DFT results

compound & case & method & remark & shortest Sb-Si distance (center to ligand) [Å] & longest Sb-Si distance (center to ligand) [Å] & Si-Sb-Si angle [degrees] \\
\hline
gaseous Sb(SiMe3)2⁺ & singlet, cation of: bis(trimethylsilyl)antimony & ωB97X-D3(BJ) & a ground state's spin is unsure & 2.458 & 2.592 & 99 \\